Crystal & Space group & Method & Formation enthalpy [eV per atom] \\
\hline
KBaNbO4 & Pna21 & r2SCAN meta-GGA & -2.9 \\
Na$_2$TlInBr$_4$ & Amm2, No. 38 & r2SCAN+rVV10 & -1.3 \\
perovskite caesium calcium hydride & - & r2SCAN+rVV10 & -0.5 \\
potassium hexafluoroarsenate(V) & R$\bar{3}$, No. 148 & r2SCAN+rVV10 & -2.7 \\
RbKCeTeO$_6$ & R3, No. 146 & r2SCAN+rVV10 & -2.2 \\
NaCaPdH$_6$ & F$\bar{4}$3m, No. 216 & r2SCAN meta-GGA & -0.3 \\
MgInCl$_3$ & Pnma, No. 62 & r2SCAN+rVV10 & -1.7 \\
La(CO3)(OH) & P212121 & r2SCAN+rVV10 & -2.4 \\
TaMoS$_4$ & Pm, No. 6 & r2SCAN+rVV10 & -1.1 \\
CsCoTiO$_4$ & P2$_1$/m, No. 11 & r2SCAN+rVV10 & -2.4 \\
NaZn3ScS5 & P-3m1 & r2SCAN meta-GGA & -1.4 \\
ZrTa$_2$Tc$_3$ & P4/mmm, No. 123 & r2SCAN meta-GGA & -0.5 \\